| Crystal | Space group | Case | Functional | Remark | Result |
|---|---|---|---|---|---|
| wurtzite ZnO | P63mc | Co on Zn's site, charge +1, spin 2, about Cs symmetry, nucleus: Co with 4 O at 1.86 to 1.89 Å, part of the defect and with the most spin | DD-PBE0 on HSE06 geometries | - | net spin within the atom's Voronoi cell 3.127 electrons |
| Ru(0001) with no preadsorbed species | - | band of the Mo-Cl stretch of Cl bonded to Mo (one mode per cell) at the reacting site after the step MoO2Cl2 → MoOCl2* + O*, 1.0 nm² surface cell | PBEsol | not checked against measurements; the product may have lower forms | infrared intensity per cell for polarization perpendicular to the surface 31 km/mol |
| reaction Ti(N(CH3)2)4(g) + 13 AlH(CH3)2(g) → Al3Ti(s) + 4 Al(N(CH3)2)(CH3)2(g) + 6 Al(CH3)3(g) + 13/2 H2(g) | - | - | ωB97M-V with measured sublimation enthalpies and rev-vdW-DF2's formation energy of the solid | this method missed its lab check | change in enthalpy on reaction, ΔH, at 298 K -7.74 eV |
| tetragonal TiAl | P4/mmm, tetragonal | free-standing 3.05 nm thick (001) film, orientation relative to the four-atom cell axes, 15 atomic planes with aluminum as the outermost plane on each side | r2SCAN | - | electronic density of states at the Fermi energy, N(E_F) 0.749 states/(eV atom) |
| wurtzite AlN doped with 50% Sc on the cation sites | - | (0001) film, equibiaxial strain 0%, one SQS realization, cell contents Al₂₄Sc₂₄N₄₈ | r2SCAN | the same calculation in r2SCAN+rVV10 missed its lab check | thickness-mode electromechanical coupling coefficient kt² 39.8 % |
| the aqueous cleavage of the Si-H bond of SiH(SiH3)2-H (a cluster model of silicon) by HO2⁻ (keeping its O-O bond) | - | 3 further explicit waters, etchant at 1 mol/L, associative path | ωB97M-V/C-PCM//B3LYP-D4 | this method missed its lab check; the change with temperature is unreliable | lg(k/s⁻¹) per bond from Eyring theory at 80 °C and c(etchant) = 1 mol/L 1.2 |
| β-Si3N4(0001) with 6.0 OH and 6.0 NH per nm² | - | band of the N-H stretch of hydrogen-bonded NH bonded to two Si (9 modes per cell), 1.5 nm² cell | rev-vdW-DF2 | - | mean length of the bonds involved in the stretch 1.032 Å |
| α-quartz SiO2(10-10) with 7.6 vicinal silanols per nm² | - | - | PBEsol ΔSCF on r2SCAN+rVV10 geometries | its lab check passed, but had no case like this | Si 2p3/2 core-electron binding energy (CEBE) in the slab interior at ~5 Å depth, referred to vacuum and anchored to one measured line 108.53 eV; O 1s core-electron binding energy (CEBE) in the slab interior at ~5 Å depth, referred to vacuum and anchored to one measured line 538.08 eV |